Relaxed structures from a DFT study of Pd at the Σ5 (310)[001] symmetric tilt grain boundary in fcc Ir

They can include metastable forms and reference structures, such as a clean host or a free molecule. Learned potentials proposed many of the starting structures, and made any amorphous part.

A periodic cell (Ir175Pd), relaxed in r2SCAN with the first 24 atoms held:
176
Lattice="7.69 6.0794 0 -7.69 6.0794 0 0 0 27.5599" pbc="T T T"
Ir -0.961 2.527 0.591
Ir 2.884 2.526 0.591
Ir -0.961 8.606 0.591
Ir 2.884 8.606 0.591
Ir -6.729 6.672 1.089
Ir -2.884 6.672 1.089
Ir 0.961 6.672 1.089
Ir 4.806 6.672 1.089
Ir -4.806 4.866 1.811
Ir -0.961 4.866 1.811
Ir 2.884 4.866 1.811
Ir -0.961 10.945 1.811
Ir -0.961 1.826 25.749
Ir -4.806 7.905 25.749
Ir -0.961 7.905 25.749
Ir 2.884 7.905 25.749
Ir -2.884 3.633 26.471
Ir 0.961 3.632 26.471
Ir -2.884 9.712 26.471
Ir 0.961 9.712 26.471
Ir -4.806 5.566 26.968
Ir -0.961 5.566 26.968
Ir 2.884 5.566 26.968
Ir 6.729 5.566 26.968
Ir -2.882 3.016 2.315
Ir 0.961 3.016 2.315
Ir -2.883 9.096 2.314
Ir 0.962 9.096 2.314
Ir -0.961 1.217 2.916
Ir -4.806 7.302 2.913
Ir -0.961 7.301 2.913
Ir 2.883 7.301 2.913
Ir -6.73 5.449 3.538
Ir -2.885 5.448 3.54
Ir 0.959 5.448 3.54
Ir 4.804 5.449 3.539
Ir -0.963 3.635 4.186
Ir 2.88 3.635 4.187
Ir -0.963 9.714 4.186
Ir 2.883 9.714 4.187
Ir 0.963 1.825 4.756
Ir -2.883 7.902 4.755
Ir 0.959 7.902 4.755
Ir 4.803 7.904 4.757
Ir -4.807 6.071 5.357
Ir -0.962 6.069 5.359
Ir 2.883 6.071 5.357
Ir 6.728 6.068 5.36
Ir -2.885 4.253 5.977
Ir 0.958 4.253 5.977
Ir 4.804 4.256 5.976
Ir 0.96 10.335 5.976
Ir -0.963 2.416 6.605
Ir 2.889 2.415 6.609
Ir -0.963 8.496 6.614
Ir 2.876 8.493 6.608
Ir -6.728 6.699 7.172
Ir -2.884 6.694 7.174
Ir 0.958 6.694 7.174
Ir 4.802 6.698 7.173
Ir -4.806 4.855 7.8
Ir -0.963 4.855 7.804
Ir 2.879 4.856 7.801
Ir -0.963 10.956 7.771
Ir -2.887 3.037 8.422
Ir 0.959 3.037 8.422
Ir -2.902 9.11 8.41
Ir 0.975 9.11 8.409
Ir -0.964 1.196 9.025
Ir -4.81 7.284 9.025
Ir -0.964 7.266 9.018
Ir 2.881 7.283 9.025
Ir -6.722 5.483 9.588
Ir -2.885 5.47 9.594
Ir 0.959 5.47 9.594
Ir 4.796 5.483 9.588
Ir -0.964 3.657 10.238
Ir 2.897 3.658 10.241
Pd -0.964 9.732 10.221
Ir 2.866 9.738 10.241
Ir 0.96 1.803 10.865
Ir -2.894 7.875 10.886
Ir 0.963 7.875 10.886
Ir 4.801 7.883 10.865
Ir -4.81 6.085 11.467
Ir -0.965 6.102 11.468
Ir 2.879 6.086 11.466
Ir 6.724 6.113 11.472
Ir -2.889 4.237 11.965
Ir 0.957 4.236 11.965
Ir 4.785 4.243 11.974
Ir 0.972 10.322 11.973
Ir -0.964 2.415 12.69
Ir 2.878 2.431 12.7
Ir 2.882 8.511 12.699
Ir -0.965 8.47 12.761
Ir -6.733 6.577 13.19
Ir -2.896 6.564 13.194
Ir 0.967 6.564 13.194
Ir 4.804 6.578 13.19
Ir -2.883 3.555 14.371
Ir 0.959 3.556 14.371
Ir -2.886 9.64 14.37
Ir 0.962 9.641 14.37
Ir -4.809 5.49 14.876
Ir -0.964 5.483 14.874
Ir 2.881 5.489 14.877
Ir 6.726 5.486 14.868
Ir 0.958 1.216 15.589
Ir -2.889 7.297 15.589
Ir 0.959 7.298 15.589
Ir 4.802 7.295 15.59
Ir -0.964 3.064 16.096
Ir 2.881 3.065 16.094
Ir -0.964 9.142 16.088
Ir 2.881 9.144 16.094
Ir -2.887 4.859 16.697
Ir 0.958 4.859 16.697
Ir 4.804 4.859 16.697
Ir 0.957 10.939 16.697
Ir -4.808 6.711 17.321
Ir -0.963 6.713 17.319
Ir 2.881 6.711 17.321
Ir 6.726 6.711 17.319
Ir -2.884 2.443 17.967
Ir 0.961 2.443 17.967
Ir -2.884 8.523 17.967
Ir 0.961 8.523 17.967
Ir -4.808 4.255 18.535
Ir -0.964 4.256 18.536
Ir 2.881 4.255 18.536
Ir -0.964 10.334 18.535
Ir -6.732 6.086 19.139
Ir -2.886 6.086 19.139
Ir 0.958 6.086 19.139
Ir 4.804 6.086 19.139
Ir -0.962 1.821 19.757
Ir -4.807 7.901 19.758
Ir -0.962 7.901 19.758
Ir 2.883 7.901 19.758
Ir -2.886 3.663 20.385
Ir 0.96 3.663 20.385
Ir -2.885 9.743 20.385
Ir 0.96 9.743 20.385
Ir -4.807 5.458 20.956
Ir -0.962 5.458 20.955
Ir 2.883 5.458 20.956
Ir 6.728 5.458 20.955
Ir 0.96 1.22 21.582
Ir -2.885 7.3 21.582
Ir 0.96 7.3 21.583
Ir 4.804 7.3 21.582
Ir -0.961 3.035 22.201
Ir 2.884 3.035 22.201
Ir -0.961 9.115 22.201
Ir 2.884 9.115 22.201
Ir -2.884 4.865 22.805
Ir 0.961 4.866 22.805
Ir 4.806 4.865 22.805
Ir 0.961 10.945 22.804
Ir -4.808 6.678 23.372
Ir -0.963 6.678 23.372
Ir 2.882 6.678 23.372
Ir 6.727 6.678 23.372
Ir -2.884 2.41 24.02
Ir 0.961 2.41 24.02
Ir -2.884 8.489 24.02
Ir 0.961 8.489 24.02
Ir -4.806 4.263 24.646
Ir -0.96 4.262 24.645
Ir 2.885 4.263 24.646
Ir -0.96 10.342 24.646
Ir -6.728 6.057 25.245
Ir -2.883 6.057 25.245
Ir 0.962 6.057 25.245
Ir 4.807 6.057 25.245

A slab (Ir175Pd), relaxed in r2SCAN with the first 24 atoms held:
176
Lattice="7.69 6.0794 0 -7.69 6.0794 0 0 0 39.18" pbc="T T F"
Ir -0.961 1.838 17.777
Ir -4.806 7.916 17.777
Ir -0.96 7.917 17.777
Ir 2.884 7.917 17.777
Ir -2.883 3.642 18.5
Ir 0.962 3.641 18.5
Ir -2.883 9.721 18.5
Ir 0.962 9.721 18.5
Ir -4.806 5.579 18.999
Ir -0.961 5.579 18.999
Ir 2.884 5.579 18.999
Ir 6.73 5.579 18.999
Ir -0.961 2.539 20.18
Ir 2.884 2.539 20.18
Ir -0.96 8.618 20.18
Ir 2.884 8.618 20.18
Ir -6.728 6.681 20.678
Ir -2.883 6.681 20.678
Ir 0.962 6.681 20.678
Ir 4.807 6.681 20.678
Ir -4.806 4.878 21.401
Ir -0.961 4.878 21.401
Ir 2.884 4.877 21.401
Ir -0.96 10.957 21.401
Ir -2.888 3.672 6.49
Ir 0.957 3.672 6.49
Ir -2.888 9.752 6.49
Ir 0.957 9.751 6.49
Ir -4.81 5.445 7.03
Ir -0.965 5.445 7.03
Ir 2.88 5.445 7.03
Ir 6.725 5.445 7.03
Ir 0.959 1.213 7.559
Ir -2.886 7.293 7.559
Ir 0.959 7.293 7.559
Ir 4.804 7.293 7.559
Ir -0.965 3.026 8.089
Ir 2.88 3.026 8.089
Ir -0.965 9.105 8.088
Ir 2.88 9.105 8.088
Ir -2.885 4.899 8.76
Ir 0.96 4.899 8.76
Ir 4.805 4.899 8.76
Ir 0.96 10.979 8.76
Ir -4.807 6.736 9.355
Ir -0.962 6.736 9.355
Ir 2.883 6.736 9.355
Ir 6.728 6.736 9.355
Ir -2.885 2.439 9.961
Ir 0.96 2.439 9.961
Ir -2.885 8.519 9.961
Ir 0.96 8.519 9.961
Ir -4.807 4.262 10.563
Ir -0.962 4.262 10.563
Ir 2.883 4.262 10.563
Ir -0.962 10.341 10.563
Ir -6.73 6.092 11.167
Ir -2.885 6.092 11.167
Ir 0.96 6.092 11.167
Ir 4.805 6.092 11.167
Ir -0.963 1.833 11.796
Ir -4.808 7.913 11.796
Ir -0.963 7.913 11.796
Ir 2.882 7.912 11.796
Ir -2.885 3.655 12.393
Ir 0.96 3.655 12.394
Ir -2.885 9.735 12.394
Ir 0.96 9.735 12.393
Ir -4.806 5.466 12.983
Ir -0.961 5.466 12.984
Ir 2.884 5.466 12.984
Ir 6.728 5.466 12.984
Ir 0.96 1.23 13.616
Ir -2.885 7.309 13.616
Ir 0.96 7.309 13.616
Ir 4.805 7.309 13.616
Ir -0.962 3.044 14.23
Ir 2.883 3.044 14.23
Ir -0.962 9.123 14.23
Ir 2.883 9.124 14.23
Ir -2.885 4.872 14.826
Ir 0.96 4.872 14.826
Ir 4.805 4.872 14.827
Ir 0.96 10.951 14.826
Ir -4.806 6.686 15.398
Ir -0.961 6.686 15.398
Ir 2.884 6.685 15.398
Ir 6.729 6.685 15.398
Ir -2.884 2.422 16.051
Ir 0.961 2.422 16.051
Ir -2.884 8.502 16.051
Ir 0.961 8.502 16.051
Ir -4.806 4.273 16.672
Ir -0.961 4.273 16.672
Ir 2.884 4.273 16.672
Ir -0.961 10.353 16.672
Ir -6.728 6.066 17.274
Ir -2.884 6.066 17.275
Ir 0.961 6.066 17.275
Ir 4.806 6.066 17.275
Ir -2.883 3.026 21.903
Ir 0.962 3.026 21.905
Ir -2.884 9.106 21.906
Ir 0.961 9.106 21.904
Ir -0.961 1.233 22.507
Ir -4.806 7.313 22.506
Ir -0.961 7.313 22.506
Ir 2.885 7.313 22.506
Ir -6.729 5.462 23.127
Ir -2.884 5.462 23.126
Ir 0.962 5.462 23.128
Ir 4.806 5.46 23.13
Ir -0.961 3.646 23.78
Ir 2.884 3.646 23.782
Ir -0.961 9.725 23.782
Ir 2.884 9.725 23.78
Ir 0.961 1.832 24.352
Ir -2.885 7.911 24.351
Ir 0.96 7.912 24.352
Ir 4.805 7.911 24.353
Ir -4.807 6.084 24.948
Ir -0.961 6.084 24.948
Ir 2.884 6.082 24.948
Ir 6.728 6.083 24.948
Ir -2.884 4.269 25.56
Ir 0.96 4.269 25.561
Ir 4.806 4.264 25.574
Ir 0.961 10.348 25.562
Ir -0.961 2.426 26.193
Ir 2.884 2.426 26.197
Ir -0.961 8.506 26.196
Ir 2.884 8.505 26.193
Ir -6.729 6.696 26.783
Ir -2.884 6.696 26.783
Ir 0.959 6.696 26.783
Ir 4.805 6.694 26.782
Ir -4.806 4.872 27.38
Ir -0.964 4.873 27.381
Ir 2.877 4.873 27.391
Ir -0.957 10.954 27.391
Ir -2.885 3.052 28.007
Ir 0.961 3.053 28.011
Ir -2.884 9.127 28.018
Ir 0.959 9.133 28.011
Ir -0.96 1.221 28.613
Ir -4.802 7.3 28.619
Ir -0.966 7.3 28.619
Ir 2.881 7.3 28.613
Ir -6.721 5.482 29.218
Ir -2.885 5.486 29.23
Ir 0.953 5.482 29.217
Ir 4.805 5.483 29.217
Ir -0.964 3.697 29.816
Ir 2.884 3.695 29.828
Ir -0.961 9.776 29.827
Ir 2.885 9.776 29.816
Ir 0.956 1.861 30.411
Ir -2.885 7.939 30.434
Ir 0.965 7.941 30.411
Ir 4.805 7.932 30.413
Ir -4.803 6.073 31.078
Ir -0.97 6.073 31.076
Ir 2.884 6.062 31.09
Ir 6.722 6.062 31.09
Ir -2.886 4.216 31.582
Ir 4.805 4.24 31.623
Ir 0.948 4.257 31.618
Ir 0.97 10.336 31.619
Ir -0.962 2.401 32.143
Ir 2.852 2.423 32.142
Ir -0.935 8.503 32.142
Ir 2.878 8.481 32.144
Ir -6.717 6.71 32.677
Ir 0.943 6.71 32.677
Ir 4.803 6.709 32.689
Pd -2.885 6.71 32.832

A slab (Ir175Pd), relaxed in r2SCAN with the first 24 atoms held:
176
Lattice="7.69 6.0794 0 -7.69 6.0794 0 0 0 39.18" pbc="T T F"
Ir -0.961 1.838 17.777
Ir -4.806 7.916 17.777
Ir -0.96 7.917 17.777
Ir 2.884 7.917 17.777
Ir -2.883 3.642 18.5
Ir 0.962 3.641 18.5
Ir -2.883 9.721 18.5
Ir 0.962 9.721 18.5
Ir -4.806 5.579 18.999
Ir -0.961 5.579 18.999
Ir 2.884 5.579 18.999
Ir 6.73 5.579 18.999
Ir -0.961 2.539 20.18
Ir 2.884 2.539 20.18
Ir -0.96 8.618 20.18
Ir 2.884 8.618 20.18
Ir -6.728 6.681 20.678
Ir -2.883 6.681 20.678
Ir 0.962 6.681 20.678
Ir 4.807 6.681 20.678
Ir -4.806 4.878 21.401
Ir -0.961 4.878 21.401
Ir 2.884 4.877 21.401
Ir -0.96 10.957 21.401
Ir -2.888 3.672 6.49
Ir 0.957 3.672 6.49
Ir -2.888 9.751 6.49
Ir 0.957 9.751 6.49
Ir -4.81 5.445 7.029
Ir -0.965 5.445 7.029
Ir 2.88 5.445 7.029
Ir 6.725 5.445 7.029
Ir 0.959 1.214 7.559
Ir -2.886 7.293 7.559
Ir 0.959 7.293 7.559
Ir 4.804 7.293 7.559
Ir -0.965 3.026 8.088
Ir 2.88 3.026 8.088
Ir -0.965 9.105 8.088
Ir 2.88 9.105 8.088
Ir -2.885 4.899 8.759
Ir 0.96 4.899 8.759
Ir 4.805 4.899 8.759
Ir 0.96 10.979 8.759
Ir -4.807 6.736 9.355
Ir -0.962 6.736 9.355
Ir 2.883 6.736 9.355
Ir 6.728 6.736 9.355
Ir -2.885 2.439 9.96
Ir 0.96 2.439 9.96
Ir -2.885 8.519 9.96
Ir 0.96 8.519 9.96
Ir -4.807 4.262 10.563
Ir -0.962 4.262 10.563
Ir 2.883 4.262 10.563
Ir -0.962 10.341 10.563
Ir -6.73 6.092 11.166
Ir -2.885 6.092 11.166
Ir 0.96 6.092 11.166
Ir 4.805 6.092 11.166
Ir -0.963 1.833 11.796
Ir -4.808 7.913 11.796
Ir -0.963 7.912 11.796
Ir 2.882 7.912 11.796
Ir -2.885 3.655 12.393
Ir 0.96 3.655 12.393
Ir -2.885 9.735 12.393
Ir 0.96 9.735 12.393
Ir -4.806 5.466 12.983
Ir -0.961 5.466 12.983
Ir 2.884 5.466 12.983
Ir 6.728 5.466 12.983
Ir 0.96 1.23 13.616
Ir -2.885 7.309 13.616
Ir 0.96 7.309 13.616
Ir 4.805 7.309 13.616
Ir -0.962 3.044 14.23
Ir 2.883 3.044 14.23
Ir -0.962 9.123 14.23
Ir 2.883 9.124 14.23
Ir -2.885 4.872 14.826
Ir 0.96 4.872 14.826
Ir 4.805 4.872 14.826
Ir 0.96 10.951 14.826
Ir -4.806 6.686 15.397
Ir -0.961 6.686 15.398
Ir 2.884 6.686 15.398
Ir 6.729 6.686 15.398
Ir -2.884 2.422 16.051
Ir 0.961 2.422 16.051
Ir -2.884 8.502 16.051
Ir 0.961 8.502 16.051
Ir -4.806 4.273 16.672
Ir -0.961 4.273 16.672
Ir 2.884 4.273 16.672
Ir -0.961 10.353 16.672
Ir -6.729 6.066 17.274
Ir -2.884 6.066 17.275
Ir 0.961 6.066 17.274
Ir 4.806 6.066 17.275
Ir -2.884 3.026 21.903
Ir 0.961 3.026 21.904
Ir -2.883 9.107 21.904
Ir 0.962 9.106 21.904
Ir -0.96 1.233 22.508
Ir -4.806 7.314 22.506
Ir -0.96 7.313 22.506
Ir 2.884 7.313 22.506
Ir -6.728 5.462 23.128
Ir -2.883 5.463 23.126
Ir 0.96 5.463 23.126
Ir 4.805 5.461 23.128
Ir -0.961 3.645 23.78
Ir 2.884 3.645 23.781
Ir -0.961 9.726 23.782
Ir 2.884 9.725 23.781
Ir 0.96 1.832 24.351
Ir -2.884 7.912 24.353
Ir 0.96 7.912 24.353
Ir 4.805 7.911 24.351
Ir -4.805 6.084 24.946
Ir -0.962 6.085 24.949
Ir 2.881 6.084 24.946
Ir 6.728 6.082 24.954
Ir -2.884 4.27 25.561
Ir 0.96 4.27 25.561
Ir 4.804 4.27 25.563
Ir 0.962 10.35 25.563
Ir -0.961 2.425 26.19
Ir 2.885 2.427 26.193
Ir -0.961 8.503 26.2
Ir 2.882 8.507 26.194
Ir -6.723 6.698 26.79
Ir -2.882 6.695 26.786
Ir 0.958 6.695 26.786
Ir 4.798 6.698 26.79
Ir -4.806 4.872 27.381
Ir -0.963 4.874 27.383
Ir 2.881 4.871 27.38
Ir -0.962 10.949 27.381
Ir -2.884 3.055 28.008
Ir 0.959 3.055 28.007
Ir -2.881 9.13 28.016
Ir 0.955 9.13 28.015
Ir -0.963 1.226 28.613
Ir -4.802 7.305 28.611
Ir -0.963 7.305 28.64
Ir 2.879 7.306 28.611
Ir -6.728 5.479 29.21
Ir -2.88 5.483 29.219
Ir 0.957 5.483 29.22
Ir 4.804 5.479 29.211
Ir -0.962 3.701 29.824
Ir 2.879 3.693 29.814
Ir -0.962 9.776 29.819
Ir 2.886 9.773 29.815
Ir 0.951 1.856 30.406
Ir -2.888 7.937 30.436
Ir 0.962 7.937 30.435
Ir 4.814 7.936 30.406
Ir 6.725 6.046 31.094
Ir -4.82 6.067 31.078
Ir -0.963 6.062 31.109
Ir 2.89 6.067 31.078
Ir -2.884 4.24 31.621
Ir 0.957 4.239 31.62
Ir 4.76 4.278 31.599
Ir 1.002 10.358 31.599
Ir -0.965 2.401 32.145
Ir 2.881 2.401 32.139
Ir 2.881 8.481 32.139
Pd -0.964 8.552 32.288
Ir -6.73 6.726 32.689
Ir -2.931 6.654 32.673
Ir 1.003 6.654 32.675
Ir 4.8 6.727 32.689

A slab (Ir176Pd), relaxed in r2SCAN with the first 24 atoms held:
177
Lattice="7.69 6.0794 0 -7.69 6.0794 0 0 0 39.18" pbc="T T F"
Ir -0.961 1.838 17.777
Ir -4.806 7.916 17.777
Ir -0.96 7.917 17.777
Ir 2.884 7.917 17.777
Ir -2.883 3.642 18.5
Ir 0.962 3.641 18.5
Ir -2.883 9.721 18.5
Ir 0.962 9.721 18.5
Ir -4.806 5.579 18.999
Ir -0.961 5.579 18.999
Ir 2.884 5.579 18.999
Ir 6.73 5.579 18.999
Ir -0.961 2.539 20.18
Ir 2.884 2.539 20.18
Ir -0.96 8.618 20.18
Ir 2.884 8.618 20.18
Ir -6.728 6.681 20.678
Ir -2.883 6.681 20.678
Ir 0.962 6.681 20.678
Ir 4.807 6.681 20.678
Ir -4.806 4.878 21.401
Ir -0.961 4.878 21.401
Ir 2.884 4.877 21.401
Ir -0.96 10.957 21.401
Ir -2.888 3.672 6.49
Ir 0.957 3.672 6.49
Ir -2.888 9.751 6.49
Ir 0.957 9.751 6.49
Ir -4.81 5.445 7.03
Ir -0.965 5.445 7.03
Ir 2.88 5.445 7.03
Ir 6.725 5.445 7.03
Ir 0.959 1.213 7.559
Ir -2.886 7.293 7.559
Ir 0.959 7.293 7.559
Ir 4.804 7.293 7.559
Ir -0.965 3.026 8.088
Ir 2.88 3.026 8.088
Ir -0.965 9.105 8.088
Ir 2.88 9.105 8.088
Ir -2.885 4.899 8.76
Ir 0.96 4.899 8.76
Ir 4.805 4.899 8.76
Ir 0.96 10.978 8.76
Ir -4.807 6.736 9.355
Ir -0.962 6.736 9.355
Ir 2.883 6.736 9.355
Ir 6.728 6.736 9.355
Ir -2.885 2.439 9.961
Ir 0.96 2.439 9.961
Ir -2.885 8.519 9.961
Ir 0.96 8.519 9.961
Ir -4.807 4.262 10.563
Ir -0.962 4.262 10.563
Ir 2.883 4.262 10.563
Ir -0.962 10.341 10.563
Ir -6.73 6.092 11.166
Ir -2.885 6.092 11.166
Ir 0.96 6.092 11.167
Ir 4.805 6.092 11.166
Ir -0.963 1.833 11.796
Ir -4.808 7.912 11.796
Ir -0.963 7.912 11.796
Ir 2.882 7.912 11.796
Ir -2.885 3.655 12.393
Ir 0.96 3.655 12.393
Ir -2.885 9.734 12.393
Ir 0.96 9.735 12.393
Ir -4.806 5.466 12.983
Ir -0.961 5.466 12.983
Ir 2.884 5.466 12.983
Ir 6.728 5.466 12.983
Ir 0.96 1.23 13.616
Ir -2.885 7.309 13.616
Ir 0.96 7.309 13.616
Ir 4.805 7.309 13.616
Ir -0.962 3.044 14.23
Ir 2.883 3.044 14.23
Ir -0.962 9.123 14.23
Ir 2.883 9.123 14.23
Ir -2.885 4.872 14.826
Ir 0.96 4.872 14.826
Ir 4.805 4.872 14.826
Ir 0.96 10.951 14.826
Ir -4.806 6.685 15.398
Ir -0.961 6.686 15.398
Ir 2.884 6.685 15.398
Ir 6.729 6.685 15.398
Ir -2.884 2.422 16.051
Ir 0.961 2.422 16.051
Ir -2.884 8.501 16.051
Ir 0.961 8.502 16.051
Ir -4.805 4.273 16.672
Ir -0.961 4.273 16.672
Ir 2.884 4.273 16.672
Ir -0.961 10.352 16.672
Ir -6.729 6.066 17.274
Ir -2.884 6.066 17.275
Ir 0.961 6.066 17.275
Ir 4.806 6.066 17.275
Ir -2.883 3.027 21.903
Ir 0.961 3.026 21.904
Ir -2.884 9.107 21.904
Ir 0.962 9.104 21.907
Ir -0.96 1.233 22.507
Ir -4.806 7.313 22.507
Ir -0.962 7.313 22.506
Ir 2.886 7.313 22.506
Ir -6.729 5.462 23.128
Ir -2.884 5.462 23.128
Ir 0.961 5.462 23.125
Ir 4.806 5.462 23.127
Ir -0.962 3.646 23.782
Ir 2.884 3.646 23.782
Ir -0.962 9.727 23.781
Ir 2.885 9.726 23.78
Ir 0.961 7.914 24.346
Ir 0.96 1.833 24.352
Ir -2.885 7.911 24.353
Ir 4.806 7.911 24.353
Ir -4.807 6.084 24.949
Ir 6.729 6.084 24.949
Ir -0.961 6.083 24.95
Ir 2.882 6.084 24.95
Ir -2.885 4.27 25.564
Ir 0.961 4.268 25.563
Ir 4.806 4.27 25.564
Ir 0.961 10.348 25.563
Ir -0.961 2.425 26.197
Ir 2.884 2.426 26.196
Ir -0.964 8.508 26.194
Ir 2.886 8.508 26.195
Ir -6.73 6.695 26.787
Ir -2.884 6.696 26.788
Ir 0.961 6.697 26.767
Ir 4.805 6.696 26.788
Ir -4.808 4.874 27.384
Ir -0.962 4.871 27.382
Ir 2.881 4.871 27.382
Ir -0.962 10.953 27.384
Ir -2.887 3.051 28.016
Ir 0.96 3.051 28.017
Ir -2.883 9.131 28.015
Ir 0.96 9.135 28.012
Ir -0.961 1.224 28.62
Ir -4.808 7.303 28.62
Ir -0.951 7.299 28.603
Ir 2.872 7.299 28.604
Ir -6.729 5.483 29.222
Ir -2.885 5.483 29.217
Ir 0.961 5.472 29.224
Ir 4.806 5.483 29.217
Ir -0.964 3.695 29.821
Ir 2.885 3.695 29.821
Ir -0.961 9.775 29.826
Ir 2.882 9.774 29.826
Ir 0.961 1.861 30.418
Ir -2.887 7.939 30.428
Ir 0.96 7.934 30.407
Ir 4.807 7.939 30.428
Ir -4.804 6.066 31.091
Ir -0.961 6.073 31.077
Ir 2.878 6.072 31.078
Ir 6.72 6.065 31.091
Ir -2.888 4.251 31.621
Ir 0.958 4.274 31.632
Ir 4.806 4.251 31.621
Ir 0.959 10.337 31.63
Ir -0.993 2.409 32.166
Ir 2.912 2.41 32.167
Ir -0.955 8.487 32.15
Ir 2.871 8.486 32.15
Ir -6.732 6.683 32.693
Ir -2.868 6.699 32.69
Ir 0.958 6.725 32.697
Ir 4.784 6.699 32.69
Pd 0.96 2.959 33.898
